* GdLa3O6 in No. 206: r²SCAN formation energy -3.68 eV/atom
* SrGe2O5 in Cmce: r²SCAN formation energy -2.24 eV/atom